rearranged OAc⁺ → CH3CO + O⁺ (gas phase), parent molecule: the neutral radical of the acetato ligand
functional: ωB97M-V//ωB97X-D3(BJ)
remark: not checked against measurements
energy change on dissociation at 0 K: 10.55 eV

the aqueous cleavage of the Si-Si bond of Si(SiH3)2(OH)-SiH3 (a cluster model of silicon) by HF, no further explicit waters, etchant at 1 mol/L, direct path with no adduct
functional: ωB97M-V/C-PCM//B3LYP-D4
remark: this method missed its lab check
G_rel of the reactant complex (RC) at 25 °C, with the infinitely separated reactants set to zero: 4.6 kJ mol⁻¹
Gibbs energy of the transition state relative to the separated reactants (Si-F forms, Si-Si breaks and H transfer, 25 °C): 163.1 kJ/mol
Gibbs energy ΔG of the post-reactive complex relative to the reactants at infinite separation (25 °C): -106.6 kJ mol⁻¹

non-crystalline In–Ga–Zn oxide with [In]:[Ga]:[Zn] = 5:1:6, O atom (bonded to 1 Ga and 3 Zn; to 3 Zn without the defect; 2.78 Å from the defect) at interstitial H (charge -1; as H on metal; nearest metals Zn at 1.7 Å, In at 2.0 Å, In at 2.6 Å, Zn at 3.0 Å and Ga at 3.1 Å)
functional: LAK on r2SCAN geometries
remark: such values missed their lab check; a learned potential made the glass; usually not the lowest form at this charge
¹⁷O NMR quadrupolar coupling parameter C_Q: 1.58 MHz

the gas-phase reaction GeHMe3 → GeMe3 + H
functional: ωB97M-V//PBE0-D3(BJ)
ΔH_diss(298 K) of the bond: 356.3 kJ mol⁻¹
Δ_rG (298 K, 1 bar): 320 kJ mol⁻¹
Δ_rG (500 K, 1 bar): 295 kJ mol⁻¹
Δ_rG (700 K, 1 bar): 270 kJ mol⁻¹

a free-standing (0001) film of 5 cation layers cut from layered hexagonal (P63/mmc) GaN, indexed on a 3.3 × 3.3 × 4.7 Å cell, bare
functional: one-shot HSE06 on r2SCAN+rVV10 orbitals and geometries
remark: not checked against measurements; the k-mesh can miss a band edge
ionization energy averaged over both surfaces: 5.85 eV
electron affinity averaged over both surfaces: 2.95 eV
calculated bandgap (counting any surface states): 2.90 eV

initially unpassivated tungsten (110) surface with oxygen adsorbed to an areal density of 7.1 atoms/nm², reaction O(g) → O(surface), 0.85 nm² slab cell
functional: RPBE//r2SCAN+rVV10
remark: r2SCAN+rVV10 missed its lab check
cumulative average reaction energy up to this coverage, starting from zero: -6.72 eV

non-crystalline In–Ga–Zn oxide with [In]:[Ga]:[Zn] = 4:2:3, O atom (bonded to 3 In and 1 Zn; 3.92 Å from the defect) at interstitial H (charge +1; as a hydroxyl; nearest metals Ga at 2.5 Å, In at 2.5 Å, In at 2.6 Å, Ga at 2.7 Å and In at 2.8 Å)
functional: r2SCAN
remark: such values missed their lab check; a learned potential made the glass
¹⁷O NMR quadrupolar coupling parameter C_Q: 2.04 MHz
asymmetry parameter η of the electric field gradient tensor: 0.46

O2* ⟶ 2 O* on Mo3Si(110) with Si termination
functional: rev-vdW-DF2
remark: this method missed its lab check; it probably has a faster way to split
intrinsic activation energy of the surface step, from the adsorbed reactant: 0.02 eV
E_TS − E(gas-phase reactant): -2.48 eV

hydrogenated amorphous silicon carbonitride (SiCN:H) with 39% H (modelled as Si36N22C28H54), reaction Si-N + H2 → Si-H + H-N of one molecule with one Si-N bond, at one 1.77 Å bond picked for a low product, with the attacked Si bonded to 1 H, 1 N and 2 C, and the leaving N to 1 H and 2 Si at angles of 114° and 121° to the bond
functional: PBE0-D3(BJ) on r2SCAN+rVV10 geometries
remark: the glass is a bond-switching model
calculated Γ-point band gap of the cell before the molecule is introduced: 5.49 eV
calculated supercell band gap at Γ with the unreacted molecule nearby: 5.61 eV
calculated Γ-point band gap of the cell at the transition state: 5.18 eV
calculated HOMO–LUMO gap of the product cell at Γ: 5.57 eV

Pt(CH2CHCH2)(CH2CCH2)* dissociation into Pt(CH2CHCH2)* and CH2CCH2* on Pt(111)
functional: harmonic transition-state theory on r2SCAN+rVV10//rev-vdW-DF2
remark: the same calculation in rev-vdW-DF2 missed its lab check on barriers; the saddle has no imaginary mode on a rigid slab
lg(k_fwd/s⁻¹) at 200 °C: 10.1
lg(k_fwd/s⁻¹) at 300 °C: 10.5
lg(k_fwd/s⁻¹) at 400 °C: 10.9
log₁₀(k_−1/s⁻¹), reverse step, per site with θ = 1 for each reacting adsorbate, T = 300 °C: 9.0

Si(100) slab with HF uptake of 1.7 molecules per square nanometre, built from the bare p(2×2) surface with buckled dimers, removal of one surface atom as SiF(g), 1.18 nm² slab cell
functional: HSE06//r2SCAN+rVV10
remark: not checked against measurements; an upper bound
removal energy at the easiest site found, with any ligands taken from the surface: 6.10 eV

Pt at the Σ5 symmetric tilt grain boundary with [001] tilt axis and (310) GB plane in bcc Mo, area per solute atom of 0.78 nm²
functional: PBEsol
remark: only its sign in r2SCAN was checked against measurements
Rice-Wang change in work of separation per solute atom, solute at its most stable site on either fracture surface (negative if embrittling): -0.78 eV